{"formula": "SrPbTi2O6", "sg": "P4/mmm, #123", "case": "-1.2% biaxial strain parallel to (001)", "xc": "DFT (PBE)", "strain along the (001) plane normal [%]": 0.925}